Simulation summary

Within DD-PBE0 on HSE06 geometries, the Ca–F complex (Ca_Ga–F_i) in hexagonal gallium nitride (charge -1, spin 1/2, about C1 symmetry) is found to have a total spin population on the Ca atoms of 0.03 electrons, a total spin population on the F atoms of 0.04 electrons, a total spin population on the Ga atoms of -0.01 electrons and a total spin population on the N atoms of 0.94 electrons.
Within r²SCAN on HSE06 geometries, Ca on Zr's site next to interstitial H in monoclinic ZrO2 (space group P21/c) (charge 0, spin 1/2, about C1 symmetry) (remark: this charge is never the stable one) is found to have a total spin population on the Ca atoms of 0.01 electrons, a total spin population on the H atoms of 0.00 electrons, a total spin population on the O atoms of 1.03 electrons and a total spin population on the Zr atoms of -0.04 electrons.
Interstitial Ca in c-silicon (charge 0, spin 1, about C3v symmetry) was studied in r²SCAN on HSE06 geometries (remark: probably depends on the cell's size), where its total spin population on the Ca atoms equals 0.12 electrons and its total spin population on the Si atoms equals 1.88 electrons.